{"formula": "h-boron nitride", "sg": "P6_3/mmc", "case": "B vacancy defect, at the measured lattice, charge 0, spin 1/2, about C2v symmetry, nucleus: B with 3 N at 1.41 to 1.45 Å, 1.41 Å from the atom with the most spin, mean of 2 alike", "xc": "DD-PBE0 on HSE06 geometries", "remark": "may be spin-contaminated", "isotropic hyperfine parameter a for ¹¹B [MHz]": -11.8, "dipolar hyperfine coupling T of ¹¹B (A∥ = a_iso + 2T) [MHz]": 6.53, "e²qQ/h for ¹¹B [MHz]": 3.48, "net unpaired spin inside the atomic Voronoi polyhedron [electrons]": 0.005}